With HSE06, we obtain for ordered ZnSn0.5Si0.5P2 (space group I-4) a net moment of 0.00 μB/atom.
With r2SCAN, we obtain for the (100) surface plane of Li3SbO4 (lithium orthoantimonate) (space group P2/c) (remark: may be polar) a surface energy of 3.08 J/m2.
With HSE06, we obtain for lutetium tungsten oxide (Lu6WO12) (space group R-3) a calculated band gap of 4.34 eV.
With r2SCAN+rVV10, we obtain for a wurtzite-derived beryllium silicon nitride(120) slab a surface energy of 2.76 J/m2.
With r2SCAN, we obtain for the Mg-Ag-Hg compound Mg3Ag7Hg2 (space group C2/m) a bulk modulus of 81 GPa.
With r2SCAN, we obtain for an ordered Hg0.2Cd0.8S(11-20) slab (space group R3m) an ionization energy of 6.08 eV.
Calculations on S2N2 (disulphur dinitride) (space group P2_1/c) with rev-vdW-DF2 yield a lattice energy of 80.4 kJ/mol.
Calculations on AlPO4 (aluminium orthophosphate) (space group P2_1) with derived from diffusion Monte Carlo on cohesion (with LDA's fixed nodes) and from the RPA on formation and cohesion (on r2SCAN's orbitals) yield a shortfall of the RPA's cohesive energy of 0.31 eV per atom.
With r2SCAN, we obtain for Cr4AlGeC2 (space group P-6m2) an energy of formation of -0.07 eV/atom.
With PBEsol+DMFT at 600 K, we obtain for MgMn5O8 (space group I-4m2) a magnetic ions' share of the states at the poorer edge of that gap of 62 %.
With HSE06, we obtain for potassium indium selenide (KInSe2) (space group I-42d) an energy of formation of -1.01 eV/atom.
Calculations on scheelite-type potassium tetraoxoruthenate(VII) with r2SCAN yield a lowest optical vibration at Γ of 64 cm⁻¹ and a highest vibration at Γ, without the longitudinal shift of 907 cm⁻¹.
Calculations on Zr2CN (space group R-3m) with r2SCAN yield an energy of formation of -1.53 eV/atom.
With r2SCAN, we obtain for SiPN3 (space group Pmn2_1) a shear modulus of 117 GPa and a Young's modulus of 279 GPa.
With r2SCAN, we obtain for the (21-33) surface plane of Mn-Fe compound Mn2Fe7 (space group P-3m1) a work function of 4.02 eV.
With HSE06, we obtain for cubic indium monophosphide (space group F-43m) a calculated band gap of 1.36 eV. In experiments on InP (F-43m), the band gap is 1.34 eV (zincblende, 300 K, direct).